Computed values

[rVV10] TlBiCl6 (P312, #149): me* = 0.70 m_0
[PBE0] RbAsH2 (Imm2, #44) (remark: without LO-TO splitting): top zone-centre optical mode = 2136 1/cm